Q: What does LAK give for Sc2TiInO6 in R3 (at 2 GPa)?
A: The net magnetic moment is 0.10 μB/atom.

Q: What does LDA give for Co12Ag3Pd in P-6m2 (lattice fixed to that of Co12Cu3Pd)?
A: The net magnetic moment is 1.10 μB/atom.

Task: estimate the MVS result for Gd2WO6 in I-42m.
Answer: net magnetic moment 1.56 μB/atom

Q: What does PBE0 give for CdFeC2O6 in R-3 (magnetic moments reversed on every other (10-10) plane)?
A: The net magnetic moment is 0.00 μB/atom.

Q: What does PBEsol give for CoFeAl in I4mm?
A: The net magnetic moment is 1.05 μB/atom.

Task: estimate the r2SCAN result for CrRhPd6 in P4/mmm (remark: not the ground state; doubtful).
Answer: net magnetic moment 0.15 μB/atom

Task: estimate the LDA result for CoPt2 in Immm (moments alternating up-down-up-down).
Answer: net magnetic moment 0.00 μB/atom

Q: What does PBEsol give for ErPSe4 in I41/amd?
A: The net magnetic moment is 0.48 μB/atom.

Task: estimate the HISS result for Cu4O3 in I41/amd (-0.8% biaxial strain in the (110) plane).
Answer: net magnetic moment 0.29 μB/atom

Task: estimate the v2-sregTM result for UAu2Si2 in I4/mmm.
Answer: net magnetic moment 0.00 μB/atom

Q: What does HSE06 give for FeCoMn4 in P21/m?
A: The net magnetic moment is 3.44 μB/atom.

Q: What does r2SCAN give for Cr8Co6PdPt in P2/m?
A: The net magnetic moment is 1.64 μB/atom.

Q: What does PBEsol+U give for CmCl3 in P63/m?
A: The net magnetic moment is 1.75 μB/atom.

Q: What does MS1 give for half-Heusler ErNiSb in F-43m?
A: The net magnetic moment is 1.00 μB/atom.

Q: What does r2SCAN give for YFeZn5 in P4/mmm (remark: not the ground state)?
A: The net magnetic moment is 0.00 μB/atom.

Task: estimate the MS-B86bl result for La2Ni3MnSn4 in P-4m2 (remark: not the ground state).
Answer: net magnetic moment 0.40 μB/atom